Computed values

HSE06 gives Al3Fe2Ru in P4/mmm a density of states N(E) averaged over approximately E_F ± 0.4 eV of 0.302 states/eV per atom, a spin polarization around the Fermi energy of -25.07 % and a highest spin moment of any atom of 2.599 μ_B.